Computed values

formula & symmetry & system & method & remark & surface energy [J/m²] \\
\hline
HfTa$_{5}$Mo$_{6}$(001) surface & No. 71 & slab thickness = 20.4 Å & r²SCAN+SOC & doubtful: it includes the strain energy of another functional's geometry & 2.86 \\
Pd2Sn & Pnma & (010) surface, 6.5 Å film & PET-OMat-S (machine-learned potential) & - & 1.03 \\
YMn2GeSi(100) slab & I4mm, tetragonal & 7.7 Å thick film & GGA-PBEsol & - & 2.14 \\
titanium(II) selenide(11-20) surface & No. 187 & slab thickness = 10.1 Å & GGA-PBEsol & - & 1.53 \\
CsNaPtAs$_{2}$(100) surface & No. 63 & slab thickness = 6.8 Å & PET-OMat-S+D3(BJ) (machine-learned potential) & - & 0.39 \\
TiCoSi$_{4}$(11-20) surface & No. 166 & slab thickness = 9.0 Å & optB86b-vdW & doubtful: it includes the strain energy of another functional's geometry & 1.95 \\
CoPtNi$_{3}$(110) surface & No. 107 & slab thickness = 7.3 Å & TM & doubtful: it includes the strain energy of another functional's geometry & 2.65 \\
YCuBC(100) surface & No. 129 & slab thickness = 8.9 Å & SevenNet-0 (machine-learned potential) & - & 1.45 \\
MgPtPdGe(110) surface & No. 216 & slab thickness = 4.4 Å & MS-B86bl & doubtful: it includes the strain energy of another functional's geometry & 0.80 \\
LaBiO$_{2}$Te(100) surface & No. 107 & slab thickness = 8.1 Å & HSE & - & 0.69 \\
Ni$_{3}$Fe(110) surface & No. 123 & slab thickness = 7.0 Å & r²SCAN & - & 2.48 \\
Pt$_{8}$Ag(0001) surface & No. 162 & slab thickness = 13.6 Å & r²SCAN & - & 1.58 \\
LaPtBN(100) surface & No. 129 & slab thickness = 7.6 Å & r²SCAN & - & 1.65 \\
La2Cu2O5 & C2/m & (100) surface, 18.3 Å film & r²SCAN & - & 0.61 \\
TiRu$_{4}$Ge$_{3}$(100) surface & No. 139 & slab thickness = 10.6 Å & r²SCAN & - & 1.62 \\
YHOSe(110) surface & No. 11 & slab thickness = 12.5 Å & r²SCAN+D3(BJ) & - & 1.13 \\
Hf$_{2}$NbWC$_{4}$(010) surface & No. 12 & slab thickness = 4.7 Å & r²SCAN & - & 3.41 \\
Nb4AgSnC2 & P-6m2 & (11-20) surface, 7.9 Å film & HISS & doubtful: it includes the strain energy of another functional's geometry & 2.26 \\
Ba2N2At & C2/c & (010) surface, 8.8 Å film & HISS & doubtful: it includes the strain energy of another functional's geometry & 0.29 \\
ordered Ga$_{0.75}$Al$_{0.25}$P$_{0.25}$As$_{0.75}$(11-20) surface & No. 156 & slab thickness = 9.9 Å & AM05 & doubtful: it includes the strain energy of another functional's geometry & 0.62 \\
AgCuAl$_{2}$S$_{4}$(100) surface & No. 121 & slab thickness = 5.3 Å & r²SCAN & - & 1.18 \\
MgPd$_{5}$Al$_{4}$(110) surface & No. 123 & slab thickness = 4.3 Å & rev-vdW-DF2 & doubtful: it includes the strain energy of another functional's geometry & 1.43 \\
RbSmC$_{2}$O$_{6}$(001) surface & No. 15 & slab thickness = 13.3 Å & PET-OMat-S (machine-learned potential) & - & 0.29 \\
AuCrTe$_{2}$(10-10) surface & No. 166 & slab thickness = 10.3 Å & PET-OMat-S (machine-learned potential) & - & 0.50 \\
Ru$_{4}$AuAl$_{5}$(101) surface & No. 123 & slab thickness = 8.9 Å & GGA-PBEsol & - & 2.59 \\
Mg2Hf2Pt3 & R-3m & (10-11) surface, 7.8 Å film & HSE & doubtful: it includes the strain energy of another functional's geometry & 1.82 \\
TiTa & P4/mmm & (110) surface, 8.2 Å film & HSE03 & doubtful: it includes the strain energy of another functional's geometry & 2.01 \\
Bi$_{3}$SbS$_{6}$(100) surface & No. 36 & slab thickness = 10.9 Å & N12 & doubtful: it includes the strain energy of another functional's geometry & 0.00 \\
lead monotelluride(11-20) surface & No. 194 & slab thickness = 6.7 Å & PET-OMat-S (machine-learned potential) & - & 0.37 \\
Ti$_{2}$Pt(100) surface & No. 139 & slab thickness = 9.4 Å & PET-MAD-S 1.6 (machine-learned potential) & - & 2.44 \\
Y3CoTe & P21/m & (010) surface, 11.6 Å film & HSE & doubtful: it includes the strain energy of another functional's geometry & 1.01 \\
RuNiCuAl$_{2}$(100) surface & No. 107 & slab thickness = 5.9 Å & SevenNet-0 (machine-learned potential) & - & 2.01 \\